Simulation summary

* orthorhombic Pca2_1 Hf0.5Zr0.5O2:La (6.25% of cation sites) with compensating vacancies on 1.56% and additional uncompensated vacancies on 1.56% of the O sites, mechanically free, single SQS configuration Hf15Zr15La2O62, uniform polarization flip, spacer layers turn polar and polar layers turn into spacers: r2SCAN+rVV10 (remark: not checked against measurements) ferroelectric switching energy barrier 61.0 meV per formula unit, ΔE between final and initial polarization states, E_final − E_initial, with dopants kept on their original sites 34.8 meV per formula unit, half of the polarisation reversal 2P_s along the c-axis 46.8 μC/cm2
* Pca2₁ HfO2 with 6.25% Sc on cation sites, compensated by vacancies on 1.56% of O sites, film orientation (111), +2% biaxial strain, single quasi-random Hf30Sc2O63 supercell, lowest unconstrained path located for switching 32 formula units: r2SCAN+rVV10 (remark: not checked against measurements; the path passes a structure below both polar states) ferroelectric switching energy barrier 26.2 meV per formula unit
* polar orthorhombic HfO2 (space group Pca2_1) with 6.25% of the cations replaced by La and 6.25% by Nb, (001) layer under equibiaxial strain of 0%, one Hf28La2Nb2O64 special quasi-random cell, domain-wall-free switching through Pbcm with oxygen displaced across the cation layers: DFT (LDA) (remark: not checked against measurements) ferroelectric switching energy barrier 149.1 meV per formula unit, ΔE between final and initial polarization states, E_final − E_initial, with dopants kept on their original sites 1.2 meV per formula unit, half of the polarisation reversal 2P_s along the c-axis 68.2 μC/cm2
* Pca2₁ Hf0.5Zr0.5O2 with 3.12% Sr on cation sites, compensated by vacancies on 1.56% of O sites, film orientation (001), +3% biaxial strain, single quasi-random Zr16Hf15SrO63 supercell, lowest unconstrained path located for switching 32 formula units: r2SCAN+rVV10 (remark: not checked against measurements; the path passes a structure below both polar states; its saddle is one of uniform reversal) ferroelectric switching energy barrier 8.2 meV per formula unit
* Ca-Hf co-doped wurtzite GaN with 16.7% Ca and 16.7% Hf on the cation sites, film orientation (0001), +2% biaxial strain, single quasi-random Ga32Ca8Hf8N48 supercell, lowest unconstrained path located for switching 48 formula units: DFT-PBEsol (remark: not checked against measurements) ferroelectric switching energy barrier 57.2 meV per formula unit
* Pca2₁ Hf0.5Zr0.5O2 with 3.12% Zn on cation sites, compensated by vacancies on 1.56% of O sites, film orientation (111), -2% biaxial strain, single quasi-random Zr16Hf15ZnO63 supercell, lowest unconstrained path located for switching 32 formula units: DFT-PBEsol (remark: not checked against measurements) ferroelectric switching energy barrier 24.9 meV per formula unit
* wurtzite Al0.75Sc0.25N with O on 6.25% of the anion sites and compensating vacancies on 2.08% of the cation sites, (0001) film at -2% biaxial strain, one quasi-random Al35Sc12N45O3 cell, lowest unconstrained path found for polarization reversal in 48 formula units: HSE06 on r2SCAN+rVV10 geometries (remark: not checked against measurements) ferroelectric switching energy barrier 72.1 meV per formula unit
* hexagonal wurtzite Zn0.67Mg0.33O with 2.08% anion-site Se doping, stress-free, one Zn32Mg16O47Se SQS, most favourable unconstrained ferroelectric reversal path identified in a cell of 48 f.u.: HSE06 on r2SCAN+rVV10 geometries (remark: not checked against measurements) ferroelectric switching energy barrier 53.7 meV per formula unit
* polar orthorhombic (Pca21) HfO2 with N on 3.12% of the anion sites and compensating vacancies on 1.56% of the O sites, (111) film at -2% biaxial strain, Hf32O61N2 cell, uniform polarization reversal through the tetragonal structure: HSE06 on r2SCAN+rVV10 geometries (remark: not checked against measurements; the tetragonal structure is distorted) ferroelectric switching energy barrier 48.8 meV per formula unit
* B-La co-doped wurtzite AlN with 4.17% B and 4.17% La on the cation sites, fully relaxed, one Al44B2La2N48 SQS, uniform switching through the layered hexagonal (P6_3/mmc) structure: DFT-PBEsol (remark: not checked against measurements) ferroelectric switching energy barrier 262.8 meV per formula unit, ΔE between final and initial polarization states, E_final − E_initial, with dopants kept on their original sites -7.1 meV per formula unit, half of the polarisation reversal 2P_s along the c-axis 133.0 μC/cm2
* polar orthorhombic ZrO2 (space group Pca2_1) with 6.25% of the cations replaced by Sc and 3.12% of the anions replaced by Cl, stress-free, one Zr30Sc2O62Cl2 SQS, most favourable unconstrained ferroelectric reversal path identified in a cell of 32 f.u.: DFT (LDA) (remark: not checked against measurements) ferroelectric switching energy barrier 38.4 meV per formula unit
* polar orthorhombic (Pca21) Hf0.25Zr0.75O2 with Mg on 3.12% of the cation sites and compensating vacancies on 1.56% of the O sites, stress-free, one quasi-random Zr24Hf7MgO63 cell, lowest unconstrained path found for polarization reversal in 32 formula units: r2SCAN+rVV10 (remark: not checked against measurements; its saddle is one of uniform reversal) ferroelectric switching energy barrier 34.4 meV per formula unit
* polar orthorhombic (Pca21) HfO2 with La on 6.25% of the cation sites and V on 6.25% of the cation sites, stress-free, one quasi-random Hf28La2V2O64 cell, uniform polarization reversal through the tetragonal structure: DFT-PBEsol (remark: not checked against measurements; the tetragonal structure is distorted) ferroelectric switching energy barrier 19.0 meV per formula unit, ΔE between final and initial polarization states, E_final − E_initial, with dopants kept on their original sites -3.4 meV per formula unit, half of the polarisation reversal 2P_s along the c-axis 44.3 μC/cm2
* polar orthorhombic (Pca21) Hf0.5Zr0.5O2, (101) film at +2% biaxial strain, one quasi-random Hf16Zr16O64 cell, uniform polarization reversal with oxygen crossing the cation planes, through Pbcm: DFT-PBEsol (remark: not checked against measurements) ferroelectric switching energy barrier 182.5 meV per formula unit, half of the polarisation reversal 2P_s along the c-axis 70.1 μC/cm2